Calculations on the (010) surface of In3GaNAs3 in Cm (8.1 Å film) with HSE12s yield a conduction band minimum below the vacuum level of 4.21 eV. With DFT-PBEsol, we obtain for the (010) facet of Y₃GaSe₂ in Immm, No. 71 (d_slab = 11.5 Å) a near-Fermi-level density of states (DOS, window half-width ≈ 0.2 eV) of 0.316 states/eV per atom. Calculations on phosphorus incorporated on the sulfur sublattice (site 1 of 4) in Mo₄S₄Se₃Te in P1, No. 1 (1 in every 8 substituted) with r2SCAN+D3(BJ)-ATM yield a substitution energy of 1.53 eV. Calculations on the neutral hydrogen interstitial in AlSCl in P2₁/m, No. 11 (vs. pure elements, 48 atoms/cell) with rVV10 yield an E_f of 1.89 eV. With PBEsol+DMFT, we obtain for the neutral oxygen vacancy (next to 1 Hf and 2 Nb) in HfNb₂TiO₈ in C2, No. 5 (36-atom simulation cell) a long-time d-shell moment in the paramagnet (maximum over sites) of 0.942 μB and a largest instantaneous d-shell magnetic moment of 1.487 μB. With r2SCAN+rVV10, we obtain for the (100) facet of MnCr₂TeO₈ in Cmmm, No. 65 (d_slab = 9.5 Å) (remark: not the ground state) a magnetization M of 0.64 μB per atom. With DFT-HSE06, we obtain for sulfur incorporated on the boron sublattice (3-fold site) in Ta₃B₄ in Immm, No. 71 (1 in every 20 substituted) (remark: doubtful: it includes the strain energy of another functional's geometry) a substitution energy of 5.76 eV. With DFT-r2SCAN, we obtain for Ba₈SbAs₃H₄ in I4mm, No. 107 a directionally averaged hole effective mass (harmonic mean) of 0.431 m₀ and an energy of mixing ΔE_mix (reference states: Ba₂SbH and Ba₂AsH, both in space group P4/nmm) of 6.396 meV/atom. Calculations on BeZn₄S₅ in R3m, No. 160 with PET-MAD-S 1.6 (machine-learned potential) yield a C44 of 33.49 GPa, a Hill-averaged Poisson ratio of 0.292, a polycrystalline longitudinal elastic wave velocity vl of 5.778 km s⁻¹, a polycrystalline shear wave velocity of 3.130 km s⁻¹ and a θD^el of 392.8 K. With r2SCAN+D3(BJ), we obtain for a 2D slab of TeO₃ in C2/m, No. 12 (1-layer slab) a cleavage energy of 0.27 J m-2. With DFT-HSE06, we obtain for the neutral oxygen vacancy (6-fold site) in Mg₆AlO₈ in Fm3̄m, No. 225 (60-atom simulation cell) a near-Fermi-level density of states (DOS, window half-width ≈ 0.4 eV) of 0.394 states/eV per atom. Calculations on bismuth incorporated on the ruthenium sublattice in WC-type RuB (1 in every 18 substituted) with DFT (LDA) yield a near-Fermi-level density of states (DOS, window half-width ≈ 0.4 eV) of 0.349 states/eV per atom. Calculations on Nb3V8Mo in P3m1 with DFT-HSE06 yield a near-Fermi-level density of states (DOS, window half-width ≈ 0.4 eV) of 0.555 states/eV per atom. With LC-ωPBE, we obtain for Bi substituting for Sn in RbCrSnSe4 in Pm (1 in 4) (remark: doubtful) a computed largest energy gap near the Fermi level of 5.543 eV. With DFT-PBEsol, we obtain for neutral antisite gallium on the germanium sublattice in La₃FeGa₃Ge₂ in P31m, No. 157 (27-atom simulation cell) a near-Fermi-level density of states (DOS, window half-width ≈ 0.4 eV) of 0.600 states/eV per atom. Calculations on the neutral copper vacancy (next to 8 Au, 2 Cu and 2 Ni) in NiAu₄Cu₃ in Pmmm, No. 47 (vs. pure elements, 32 atoms/cell) with DFT-PBEsol yield an E_f of 0.67 eV.